First-principles data

With r²SCANh, we obtain for monoclinic GaAlTe₂ [P2₁, #4] a volume of 32.7 Å³/atom. Calculations on orthorhombic Ba₂Sr₄Pb₂NF [Cmmm, #65] (start: HSE06) with G₀W₀@HSE06 with spin-orbit coupling yield a margin of the class by G0W0 of 0.13 eV. With r2SCAN meta-GGA, we obtain for trigonal Sr₃LaTa₃Nb₆Te₃O₃₆ [P-3m1, #164] a volume of 13.8 Å³/atom. Calculations on NaSr2CdSnBi [P3m1] with r²SCAN+rVV10 yield a shear modulus of 25 GPa and a Young's modulus of 59 GPa. With r2SCAN meta-GGA, we obtain for tetragonal Mn₂FeB₂ [P4/mbm, #127] a largest atomic moment of 2.37 μB, a magnetisation of 1.71 T, a size of the spin polarisation at Fermi level of 43 % and a lead of parallel spins over the best other order of 50 meV per magnetic atom. Calculations on orthorhombic Sc₂RhO₅ [Pmn2₁, #31] with r2SCAN meta-GGA yield a volume of 11.8 Å³/atom. Calculations on monoclinic VZnC [P2₁/m, #11] with r2SCAN meta-GGA yield a calculated band gap of 0.00 eV. With r²SCAN+rVV10, we obtain for Ca3Pm3Tl2ON [P4mm] a density of 7.01 g/cm³, an energy above competing phases of -6 meV/atom and a states at Fermi level of 0.03 per eV per atom. With r2SCAN meta-GGA, we obtain for orthorhombic Sr₂Pb [Pnma, #62] a net magnetic moment of 0.00 μB/atom. Calculations on orthorhombic SrNb₂O₅ [Cmmm, #65] with PET-MAD, harmonic, on a structure that the potential relaxed and DFT didn't yield a lowest optical phonon at Γ (negative if imaginary) by a learned potential of 88 cm⁻¹, a highest phonon at Γ without the LO shift by a learned potential of 630 cm⁻¹, a lowest phonon among the waves that double the cell (negative if imaginary) by a learned potential of 21 cm⁻¹, a most imaginary phonon (negative, or 0 if there is none) by a learned potential of 0 cm⁻¹, a top of the phonon spectrum by a learned potential of 690 cm⁻¹ and a mean phonon frequency by a learned potential of 309 cm⁻¹. With HSE06 hybrid DFT, we obtain for tetragonal AgMg₂(PO₄)₂ [I4cm, #108] a formation energy of -2.25 eV/atom. Calculations on orthorhombic Mn₆As₂Te₃ [Cmme, #67] with r²SCAN+rVV10 yield a bulk modulus of 32 GPa.